Simulation summary

DFT-PBEsol gives the neutral Pt vacancy in Mn<sub>3</sub>PtN (P-4m2, No. 115) (40-atom simulation cell) a mean outward shift of the defect site's first shell of neighbours of 0.027 Å and a largest shift of a host atom of 0.067 Å.

DFT-r2SCAN gives a neutral Sc antisite on the vanadium site in ScVF<sub>6</sub> (Fm-3m, No. 225) (32-atom simulation cell) a mean outward shift of the defect site's first shell of neighbours of 0.045 Å and a largest shift of a host atom of 0.045 Å.

DFT-r2SCAN predicts that the neutral Ir vacancy in IrCu<sub>2</sub>Al<sub>9</sub> (P4/mmm, No. 123) (48-atom simulation cell) has a mean outward shift of the defect site's first shell of neighbours of -0.001 Å and a largest shift of a host atom of 0.245 Å.

r2SCAN+rVV10 gives a neutral Ti vacancy in TiCo2Se3 (P21/m) (24-atom cell) a mean outward shift of the defect site's first shell of neighbours of -0.021 Å and a largest shift of a host atom of 0.195 Å.

DFT-r2SCAN predicts that the neutral Cl vacancy (site 2 of 2) in Cs<sub>2</sub>NiCl<sub>5</sub> (I4mm, No. 107) (32-atom simulation cell) has a mean outward shift of the defect site's first shell of neighbours of 0.341 Å and a largest shift of a host atom of 0.384 Å.

DFT-r2SCAN gives a neutral Se-on-Co antisite (4-fold site) in Co5Se8 (I-4m2) (26-atom cell) a mean outward shift of the defect site's first shell of neighbours of 0.293 Å and a largest shift of a host atom of 0.296 Å.

DFT-r2SCAN predicts that the neutral Sb vacancy in Zr<sub>2</sub>Sb (I4/mmm, No. 139) (30-atom simulation cell) has a mean outward shift of the defect site's first shell of neighbours of -0.008 Å and a largest shift of a host atom of 0.092 Å.

DFT-r2SCAN predicts that the neutral Mg vacancy (next to 10 Mg and 2 Zr) in Mg<sub>14</sub>ZrNi (P-6m2, No. 187) (32-atom simulation cell) has a mean outward shift of the defect site's first shell of neighbours of -0.107 Å and a largest shift of a host atom of 0.829 Å.

DFT-r2SCAN gives the neutral S vacancy (site 4 of 4) in HgZn<sub>5</sub>S<sub>4</sub>Se<sub>2</sub> (P1, No. 1) (24-atom simulation cell) a mean outward shift of the defect site's first shell of neighbours of -0.146 Å and a largest shift of a host atom of 1.771 Å.

DFT-r2SCAN predicts that the neutral Te vacancy in Y<sub>4</sub>GaTeSe<sub>2</sub> (P2/m, No. 10) (32-atom simulation cell) has a mean outward shift of the defect site's first shell of neighbours of -0.104 Å and a largest shift of a host atom of 0.110 Å.

DFT-r2SCAN gives a neutral Ta antisite on the Mo site (next to 8 Mo) in TaMo<sub>3</sub> (P4/mmm, No. 123) (32-atom simulation cell) a mean outward shift of the defect site's first shell of neighbours of 0.023 Å and a largest shift of a host atom of 0.023 Å.

DFT-HSE06 predicts that a neutral O vacancy (site 4 of 4) in MgCrP2O7 (C2) (33-atom cell) has a mean outward shift of the defect site's first shell of neighbours of 0.121 Å and a largest shift of a host atom of 1.162 Å.

DFT-PBEsol predicts that a neutral Zn antisite on the Pd site in Pd<sub>2</sub>NiZn (P4/mmm, No. 123) (32-atom simulation cell) has a mean outward shift of the defect site's first shell of neighbours of -0.016 Å and a largest shift of a host atom of 0.075 Å.

DFT-r2SCAN predicts that a neutral Cu antisite on the In site (10-fold site) in CuIn<sub>2</sub> (I4<sub>1</sub>/acd, No. 142) (24-atom simulation cell) has a mean outward shift of the defect site's first shell of neighbours of -0.060 Å and a largest shift of a host atom of 0.237 Å.

DFT-r2SCAN gives a neutral Se antisite on the Ti site (site 1 of 2) in Ti<sub>4</sub>SnC<sub>2</sub>Se (P-6m2, No. 187) (32-atom simulation cell) a mean outward shift of the defect site's first shell of neighbours of 0.113 Å and a largest shift of a host atom of 0.120 Å.

DFT-r2SCAN predicts that a neutral Ge vacancy in BaMg2AgGe (I4mm) (25-atom cell) has a mean outward shift of the defect site's first shell of neighbours of 0.139 Å and a largest shift of a host atom of 0.224 Å.

DFT-r2SCAN predicts that the neutral B vacancy in LaFeCoB<sub>2</sub> (I-4m2, No. 119) (25-atom simulation cell) has a mean outward shift of the defect site's first shell of neighbours of -0.060 Å and a largest shift of a host atom of 0.169 Å.

DFT-r2SCAN predicts that the neutral Se vacancy (site 1 of 3) in Tl<sub>2</sub>SiSe<sub>3</sub> (P-1, No. 2) (36-atom simulation cell) (remark: doubtful: a label or description may not fit the structure that was computed) has a mean outward shift of the defect site's first shell of neighbours of -0.383 Å.

DFT-r2SCAN gives a neutral Hf-on-Pt antisite in MgHfPtPd (F-43m) (32-atom cell) a mean outward shift of the defect site's first shell of neighbours of 0.115 Å and a largest shift of a host atom of 0.122 Å.

DFT-r2SCAN gives a neutral Te-on-As antisite in CrAsTe (P213) (24-atom cell) a mean outward shift of the defect site's first shell of neighbours of 0.120 Å and a largest shift of a host atom of 0.181 Å.

DFT-r2SCAN gives a neutral Sb antisite on the In site in ordered In<sub>0.25</sub>Ga<sub>0.5</sub>Al<sub>0.25</sub>Sb (Amm2, No. 38) (32-atom simulation cell) a mean outward shift of the defect site's first shell of neighbours of 0.137 Å and a largest shift of a host atom of 0.183 Å.

DFT-r2SCAN gives a neutral O vacancy (next to 2 Fe) in Sr3Fe2GaO9 (P-3m1) (45-atom cell) a mean outward shift of the defect site's first shell of neighbours of 0.099 Å and a largest shift of a host atom of 0.252 Å.

r2SCAN+rVV10 predicts that a neutral Mo antisite on the Te site (site 4 of 7) in TiMo<sub>3</sub>STe<sub>7</sub> (Pm, No. 6) (24-atom simulation cell) has a mean outward shift of the defect site's first shell of neighbours of -0.151 Å and a largest shift of a host atom of 0.161 Å.

DFT-r2SCAN predicts that a neutral La vacancy (next to 3 As, 1 Sb and 2 Te) in La4SbAs2Te (P2/m) (32-atom cell) has a mean outward shift of the defect site's first shell of neighbours of 0.071 Å and a largest shift of a host atom of 0.173 Å.